Computed values

DD-RSH-CAM gives Zn3S2Te (I-4m2) (-1.5% uniaxial strain along [001], other dimensions held) a calculated Eg (direct) of 2.573 eV.

DFT (r2SCAN) predicts that WPd₂ (No. 71) has a near-Fermi-level density of states (DOS, window half-width ≈ 0.2 eV) of 0.539 states/eV per atom, a ⟨vF⟩ of 5.222 10⁵ m/s, a Voigt–Reuss–Hill shear modulus of 113.2 GPa, an E_Hill of 297.0 GPa, a polycrystalline Poisson's ratio ν (Hill average) of 0.311 and an aggregate compressional wave velocity VP of 5.295 km/s.

hybrid DFT (HSE06) gives RhPd (P-6m2) (remark: doubtful: a missing or small moment may come from starting with too little spin, or none) an atomic volume of 14.3 Å³ per atom.

DFT (r2SCAN) gives K2LiTlI4 (P2/m) (remark: without LO-TO splitting) a highest Γ-point phonon frequency of 153 1/cm.

DFT (r2SCAN) gives Mg5SSe4 (Immm) (+2.4% uniaxial strain along [010]) a calculated energy band gap of 2.43 eV.

DFT-LDA gives NbTaV (Imma) a near-Fermi-level density of states (DOS, window half-width ≈ 0.4 eV) of 1.223 states/eV per atom.

DFT (PBEsol) predicts that NiCu₂In₄ (No. 166) (+1% biaxial strain in the (0001) plane) (remark: without LO-TO splitting) has a highest Γ-point phonon frequency of 248 1/cm.

TM predicts that Sr₄SSe₃ (No. 123) (remark: doubtful) has an average electron effective mass of 0.39 mₑ.

DFT (PBEsol) gives MgCdTe2 (Cm) an ε(0) of 9.5.

hybrid DFT (HSE06) predicts that Ta3W (P4/mmm) has a calculated energy band gap of 0.00 eV.

OFR2 predicts that Cu₅InTe (No. 123) has a near-Fermi-level density of states (DOS, window half-width ≈ 0.2 eV) of 0.278 states/eV per atom.

r2SCAN+rVV10 predicts that CoPdGe₂Si₂ (No. 166) has an atomic volume of 15.1 Å³ per atom.